First-principles data

Compound; Space group; System; Functional; Result
hexagonal Hf3Co3Ge2Si; P-62m, hexagonal; -; PET-OMat-S (machine-learned potential); C44 113.2 GPa
orthorhombic MgFeCr4O8; Imm2, orthorhombic; uniaxial strain ε = +0.75% along [100]; PBEsol; net magnetization 0.29 μB per atom